| Crystal | Symmetry | Case | Theory | Result | experiment |
|---|---|---|---|---|---|
| SrGa2P2 | R-3m | - | PBEsol+D3(BJ) | wavenumber of the lowest-lying optical phonon at the Brillouin zone centre (negative if imaginary) 84.56 cm-1 | - |
| Ag-Ir compound AgIr7 | P4/mmm | ε_biax = -1.5% in the (110) plane | PET-OMat-S (machine-learned potential) | wavenumber of the lowest-lying optical phonon at the Brillouin zone centre (negative if imaginary) 50.35 cm-1 | - |
| Sr2P2O7 | C2/m | +2.25% shear strain between [001] and [010] | PBEsol | wavenumber of the lowest-lying optical phonon at the Brillouin zone centre (negative if imaginary) 50.58 cm-1; average high-frequency dielectric constant 2.734; orientationally averaged refractive index in the long-wavelength limit 1.654 | - |
| AlGa3N3As | P3m1 | shear strain of +3.6% between the [1-100] and [11-20] directions | r2SCAN | wavenumber of the lowest-lying optical phonon at the Brillouin zone centre (negative if imaginary) 62.63 cm-1 | - |
| palladium mercury oxide Pd3HgO6 | Cmmm | - | PET-OMat-S (machine-learned potential) | wavenumber of the lowest-lying optical phonon at the Brillouin zone centre (negative if imaginary) 80.11 cm-1 | - |
| bismuth indium selenide BiInSe3 | R3m | - | vdW-DF2 | wavenumber of the lowest-lying optical phonon at the Brillouin zone centre (negative if imaginary) 26.80 cm-1 | - |
| 9R perovskite BaSiO3 | - | uniaxial [1-100] strain of -4.5% | r2SCAN | wavenumber of the lowest-lying optical phonon at the Brillouin zone centre (negative if imaginary) 101.3 cm-1; average high-frequency dielectric constant 3.684; orientationally averaged refractive index in the long-wavelength limit 1.919 | unstrained BaSiO3 (P212121): refractive index = 1.67 |
| radium tin oxide RaSnO3 | Pm-3m | - | r2SCAN+D3(BJ)-ATM | wavenumber of the lowest-lying optical phonon at the Brillouin zone centre (negative if imaginary) 131.5 cm-1; average high-frequency dielectric constant 4.628; orientationally averaged refractive index in the long-wavelength limit 2.151; refractive index difference ne − no 0.000 | - |
| Sr2PtAl | R3m | +1% uniaxial strain along [11-20] | MACE-MPA-0 (machine-learned potential) | wavenumber of the lowest-lying optical phonon at the Brillouin zone centre (negative if imaginary) 73.84 cm-1 | - |
| V7Al | Cmmm | - | PET-OMat-S (machine-learned potential) | wavenumber of the lowest-lying optical phonon at the Brillouin zone centre (negative if imaginary) 140.2 cm-1 | - |
| L12 TiPd3 | Pm-3m | -0.75% biaxial strain in the (111) plane | MEAM (force field) | wavenumber of the lowest-lying optical phonon at the Brillouin zone centre (negative if imaginary) 134.4 cm-1 | - |
| lanthanum yttrium oxide LaYO3 | R-3 | - | PBEsol | wavenumber of the lowest-lying optical phonon at the Brillouin zone centre (negative if imaginary) 123.4 cm-1; mean κ_lat (T = 300 K) 5.776 W/m·K; in-plane (⊥ c) lattice thermal conductivity at 300 K 6.130 W/m·K; c-axis κ_lat at 300 K 5.067 W/m·K; direction-averaged lattice contribution to the thermal conductivity at 300 K with every element isotopically pure 5.776 W/m·K | - |
| HgPbSn2S3Se | Pm | - | SOGGA | wavenumber of the lowest-lying optical phonon at the Brillouin zone centre (negative if imaginary) 26.73 cm-1 | - |
| rhodium palladium oxide RhPdO2 | R-3m | uniaxial [11-20] strain of -3% | HSE06 | wavenumber of the lowest-lying optical phonon at the Brillouin zone centre (negative if imaginary) 152.8 cm-1 | - |
| Zn3PdAg | C2/c | at 2.5 GPa | r2SCAN | wavenumber of the lowest-lying optical phonon at the Brillouin zone centre (negative if imaginary) 47.84 cm-1 | - |
| LaRuSn | P4/nmm | - | PET-OMat-S (machine-learned potential) | wavenumber of the lowest-lying optical phonon at the Brillouin zone centre (negative if imaginary) 71.89 cm-1 | - |
| ordered PdIn0.5Al0.5 | Fm-3m | - | SevenNet-0 (machine-learned potential) | wavenumber of the lowest-lying optical phonon at the Brillouin zone centre (negative if imaginary) 61.36 cm-1 | - |
| AlTlHgSeTe3 | P1 | - | HSE06 | wavenumber of the lowest-lying optical phonon at the Brillouin zone centre (negative if imaginary) 36.72 cm-1 | - |
| CdPb2STe2 | P-3m1 | - | PET-OMat-S (machine-learned potential) | wavenumber of the lowest-lying optical phonon at the Brillouin zone centre (negative if imaginary) 37.31 cm-1 | - |
| Pt-Ni-Ga compound Pt2NiGa | P4/mmm | shear strain of +6.75% between the [001] and [100] directions | PBEsol | wavenumber of the lowest-lying optical phonon at the Brillouin zone centre (negative if imaginary) 61.87 cm-1 | - |
| lutetium tungsten oxide LuWO4 | Cmmm | - | PBEsol | wavenumber of the lowest-lying optical phonon at the Brillouin zone centre (negative if imaginary) 53.17 cm-1 | - |
| SrNi2Si2 | I4/mmm | -3.6% biaxial strain in the (001) plane | MACE-MPA-0 (machine-learned potential) | wavenumber of the lowest-lying optical phonon at the Brillouin zone centre (negative if imaginary) 118.6 cm-1 | - |
| C2HgN2 | I-42d | 2 GPa | r2SCAN+D3(BJ) | wavenumber of the lowest-lying optical phonon at the Brillouin zone centre (negative if imaginary) 39.33 cm-1 | - |
| Ga2ZnSeS3 | Cm | - | PBEsol | wavenumber of the lowest-lying optical phonon at the Brillouin zone centre (negative if imaginary) 92.20 cm-1; average high-frequency dielectric constant 6.758; orientationally averaged refractive index in the long-wavelength limit 2.600 | - |